crystal, symmetry, system, functional, remark, result
Au2Pd5Te, "I4/mmm, no. 139", "(1 0 0) face, 4.1 Å thin film", PBEsol+DMFT, -, largest lasting moment of a d shell in the paramagnet 0.033 μB; largest instantaneous moment of a d shell 0.667 μB; mass enhancement of the quasiparticles 1.063
Nb7Ti, "I4/mmm, no. 139", -, hybrid DFT (HSE06), -, density of states within about 0.4 eV of the Fermi level 1.240 states/eV per atom
Cl2O4Sr, "Ccce, no. 68", "2D sheet, 2 monolayers", PBEsol+D3, -, electron affinity 2.52 eV
SrCa2Zn3, P4/mmm, "(110) surface, 10.4 Å film", DFT (PBEsol), -, density of states within about 0.2 eV of the Fermi level 0.870 states/eV per atom
SrTi4O8, R-3m, "Hf substituting for Ti (site 1 of 2), 1 in 8", hybrid DFT (HSE06), -, substitution energy -0.27 eV
WIr5Al4, P4/mmm, "(101) surface, 11.4 Å film", hybrid DFT (HSE06), doubtful: it includes the strain energy of another functional's geometry, surface energy 3.03 J/m2
Pb5Se7Sn2, "C2/m, no. 12", "(0 0 1) face, 9.5 Å thin film", DFT (PBEsol), -, electron affinity 4.11 eV
In3La9N2, "P-3m1, no. 164", "S on the N site (S_N), substituted fraction x = 1/4", r²SCAN+D4, -, substitution energy -0.33 eV
ordered Mg0.5Hg0.5I, "R-3m, no. 166", "(11-20) face, 8.2 Å thin film", AM05, "doubtful: the cells may differ in a second way, such as a distortion that only some of them made, so their differences needn't come from the stated change", ionization energy 4.77 eV
Sc4PdNi2Zn, R-3m, -, DFT (r2SCAN), -, density of states within about 0.2 eV of the Fermi level 0.721 states/eV per atom
Co4NiAg3, Cmmm, -, PET-OMat-S (machine-learned potential), -, elastic Debye temperature 294.6 K
Au2SbSn, "R3m, no. 160", "(11-20) face, 4.1 Å thin film", vdW-DF-cx, doubtful: it includes the strain energy of another functional's geometry, surface energy 0.76 J/m2
AsGeLa4S2, "P2/m, no. 10", "neutral As-on-S antisite (As_S) (site 1 of 2), relative to the pure elements, supercell of 32 atoms", hybrid DFT (HSE06), doubtful: it includes the strain energy of another functional's geometry, defect formation energy 1.26 eV
MnFe5Co2, Cmm2, -, DFT (PBEsol), -, volume 10.8 Å³/atom
Fe3H4O2F8, C2/m, "neutral O vacancy, 34-atom cell", r²SCAN+rVV10, not the ground state, density of states within about 0.4 eV of the Fermi level 0.233 states/eV per atom; spin polarisation near the Fermi level -100 %; net spin moment of the cell 28 μB; largest spin moment on one atom 4.075 μB
V2Sn3Te10, C2/m, -, DFT (r2SCAN), doubtful, volume 30.9 Å³/atom
Al2As6BGa3, "C2, no. 5", -, PET-MAD-S 1.6 (machine-learned potential), -, energy of formation -0.37 eV/atom
In2N6Sc3Y, "P-3m1, no. 164", "Pb on the In site (Pb_In), substituted fraction x = 1/8", r²SCAN+SOC, doubtful: it includes the strain energy of another functional's geometry, substitution energy 3.09 eV
Cs2LiAgBr4, P4mm, -, r²SCAN+D3(BJ), -, volume 34.0 Å³/atom
BCo2, "I4/mcm, no. 140", "As on the Co site (As_Co), substituted fraction x = 1/16", DFT (r2SCAN), -, lattice constant a 4.991 Å; lattice constant c 4.204 Å; mean distance from the doped site to its 15 nearest neighbours 2.496 Å; change in volume per atom 1.407 %
CoGaTi2, "P4/mmm, no. 123", -, v2-sregTM, -, density of states within about 0.2 eV of the Fermi level 1.114 states/eV per atom; mean Fermi velocity 1.930 10⁵ m/s
Al6Y, "P4/nbm, no. 125", "neutral Y self-interstitial (Y_i), 28-atom supercell", vdW-DF-C09, -, density of states within about 0.4 eV of the Fermi level 0.391 states/eV per atom
Al3Pd4Zr, "R-3m, no. 166", -, DFT (PBEsol), -, energy of formation -0.82 eV/atom
TlMnSbI6, P312, -, SevenNet-0 (machine-learned potential), -, shear modulus (Hill average) 4.00 GPa; Young's modulus (Hill average) 10.85 GPa; elastic constant C11 22.38 GPa; elastic constant C12 12.64 GPa; elastic constant C13 9.19 GPa; elastic constant C33 12.56 GPa